DFT results

Task: estimate the PBEsol+DMFT result for hexagonal ZnTiGe [P6̄m2].
Answer: largest persistent d-electron local moment in the paramagnet 0.264 μ_B, largest instantaneous d-electron local moment 1.733 μ_B and quasiparticle mass enhancement 1.254

Task: estimate the PBEsol+DMFT result for tetragonal Al₂ZnNiBa [I4mm].
Answer: largest persistent d-electron local moment in the paramagnet 0.059 μ_B, largest instantaneous d-electron local moment 0.928 μ_B and quasiparticle mass enhancement 1.081

Task: estimate the PBEsol+DMFT result for fct iron platinum (at the lattice parameters of RuPt).
Answer: largest persistent d-electron local moment in the paramagnet 2.730 μ_B and largest instantaneous d-electron local moment 2.914 μ_B

Q: What does PBEsol+DMFT give for PtNb2S4Se2 [C2/m]?
A: The largest persistent d-electron local moment in the paramagnet is 0.016 μ_B, the largest instantaneous d-electron local moment is 1.655 μ_B and the quasiparticle mass enhancement is 1.042.

Q: What does PBEsol+DMFT give for monoclinic Ti₃W₅ [Pm]?
A: The largest persistent d-electron local moment in the paramagnet is 0.159 μ_B, the largest instantaneous d-electron local moment is 1.602 μ_B and the quasiparticle mass enhancement is 1.079.

Q: What does PBEsol+DMFT give for hexagonal RhLaP [P6₃/mmc]?
A: The largest persistent d-electron local moment in the paramagnet is 0.063 μ_B, the largest instantaneous d-electron local moment is 1.185 μ_B and the quasiparticle mass enhancement is 1.079.

Task: estimate the PBEsol+DMFT result for rhombohedral PtRu₃La₂ [R3̄m] (at the lattice parameters of La₂Ru₃Co).
Answer: largest persistent d-electron local moment in the paramagnet 0.167 μ_B, largest instantaneous d-electron local moment 1.551 μ_B and quasiparticle mass enhancement 1.205

Task: estimate the PBEsol+DMFT result for rhombohedral NbTe₂ (niobium(IV) telluride) [R3m].
Answer: largest persistent d-electron local moment in the paramagnet 0.309 μ_B, largest instantaneous d-electron local moment 1.761 μ_B and quasiparticle mass enhancement 1.193

Task: estimate the PBEsol+DMFT result for rhombohedral Cu₃PdNi₂P₆ [R3̄].
Answer: largest persistent d-electron local moment in the paramagnet 0.034 μ_B, largest instantaneous d-electron local moment 1.013 μ_B and quasiparticle mass enhancement 1.042

Task: estimate the PBEsol+DMFT result for tetragonal GaZnTiHf [I4̄m2].
Answer: largest persistent d-electron local moment in the paramagnet 0.338 μ_B, largest instantaneous d-electron local moment 1.675 μ_B and quasiparticle mass enhancement 1.216

Q: What does PBEsol+DMFT give for Mn2RuAl2Ga [I4mm]?
A: The largest persistent d-electron local moment in the paramagnet is 2.744 μ_B and the largest instantaneous d-electron local moment is 3.086 μ_B.

Task: estimate the PBEsol+DMFT result for cubic NiMnTaTi [F4̄3m] (at the lattice parameters of TiTaMnIr).
Answer: largest persistent d-electron local moment in the paramagnet 0.174 μ_B, largest instantaneous d-electron local moment 1.867 μ_B and quasiparticle mass enhancement 1.279

Task: estimate the PBEsol+DMFT result for cubic NiBa₂SeO₆ [Fm3̄m] (remark: not the ground state).
Answer: largest persistent d-electron local moment in the paramagnet 1.805 μ_B and largest instantaneous d-electron local moment 1.863 μ_B

Q: What does PBEsol+DMFT give for orthorhombic Ca₂CuO₃ (dicalcium cuprate) [Immm] (under biaxial strain of +2% in the (100) plane)?
A: The largest persistent d-electron local moment in the paramagnet is 0.770 μ_B and the largest instantaneous d-electron local moment is 0.913 μ_B.

Q: What does PBEsol+DMFT give for MnCu [P4/mmm] (on the lattice of MnPd)?
A: The largest persistent d-electron local moment in the paramagnet is 3.829 μ_B and the largest instantaneous d-electron local moment is 3.913 μ_B.

Task: estimate the PBEsol+DMFT result for W3Cr5 [P4/mmm].
Answer: largest persistent d-electron local moment in the paramagnet 0.164 μ_B, largest instantaneous d-electron local moment 1.902 μ_B and quasiparticle mass enhancement 1.177

Task: estimate the PBEsol+DMFT result for TiRhNi2 [I4/mmm] (at 4.5 GPa).
Answer: largest persistent d-electron local moment in the paramagnet 0.177 μ_B, largest instantaneous d-electron local moment 1.592 μ_B and quasiparticle mass enhancement 1.546

Task: estimate the PBEsol+DMFT result for tetragonal TiSrSb [I4/mmm].
Answer: largest persistent d-electron local moment in the paramagnet 0.903 μ_B, largest instantaneous d-electron local moment 1.863 μ_B and quasiparticle mass enhancement 1.875

Q: What does PBEsol+DMFT give for triclinic NbS₂F₂ [P1̄] (at p = 4 GPa)?
A: The largest persistent d-electron local moment in the paramagnet is 0.000 μ_B and the largest instantaneous d-electron local moment is 1.461 μ_B.

Q: What does PBEsol+DMFT give for Ba2MnO3 [Immm] (on the lattice of Sr2MnO3)?
A: The largest persistent d-electron local moment in the paramagnet is 3.976 μ_B and the largest instantaneous d-electron local moment is 4.095 μ_B.

Q: What does PBEsol+DMFT give for orthorhombic Pt₂PdSrO₆ [Cmmm]?
A: The largest persistent d-electron local moment in the paramagnet is 0.000 μ_B and the largest instantaneous d-electron local moment is 0.847 μ_B.

Q: What does PBEsol+DMFT give for WC-type MoN [P-6m2] (+3.6% shear strain between [11-20] and [0001])?
A: The largest persistent d-electron local moment in the paramagnet is 0.070 μ_B, the largest instantaneous d-electron local moment is 1.698 μ_B and the quasiparticle mass enhancement is 1.113.

Task: estimate the PBEsol+DMFT result for MgTi2Mo [P4/mmm].
Answer: largest persistent d-electron local moment in the paramagnet 0.151 μ_B, largest instantaneous d-electron local moment 1.720 μ_B and quasiparticle mass enhancement 1.161

Q: What does PBEsol+DMFT give for monoclinic Al₃V₂ [C2/m]?
A: The largest persistent d-electron local moment in the paramagnet is 0.215 μ_B, the largest instantaneous d-electron local moment is 1.896 μ_B and the quasiparticle mass enhancement is 1.274.